{"compound": "Ge-Si bond-breaking step in wet etching of SiGe (modeled by the GeF₃-SiH₃ cluster) by liquid water", "system": "pure water, 3 explicit water molecules added, via the associative pathway", "method": "ωB97M-V/SMD//B3LYP-D4", "remark": "this method missed its lab check; ωB97M-V's barriers for Ge and SiGe are far above those from measured etch rates", "continuum solvation part of the Gibbs energy barrier at 25 °C [kJ/mol]": -29.8, "thermal enthalpy part of the Gibbs energy barrier at 25 °C [kJ/mol]": -0.8}